| Compound | Space group | Functional | Atomic volume [A^3/atom] |
|---|---|---|---|
| AuB | P4/nmm | rSCAN | 12.5 |